Computed values

1. InGa2ScN4 in P3m1, +1% uniaxial strain along [0001]: PBEsol elastic strain energy 0.877 meV per atom, uniaxial stress σ (positive in tension) 2.251 GPa
2. Sr2GaAl2Ge in Pmm2, +1.5% biaxial strain in the (100) plane, other dimensions held: PET-OMat-S (machine-learned potential) elastic strain energy 3.693 meV per atom, direction-averaged in-plane stress σip (positive for tension) 1.459 GPa
3. RhPtCo3Al10 in Pm, +2.25% biaxial strain in the (001) plane: PET-OMAD-S (machine-learned potential) elastic strain energy 10.94 meV per atom, direction-averaged in-plane stress σip (positive for tension) 4.799 GPa
4. potassium hexachlorostannate (K2SnCl6) in Fm-3m, +1.2% uniaxial strain along [110]: PW91 elastic strain energy 0.106 meV per atom, uniaxial stress σ (positive in tension) 0.168 GPa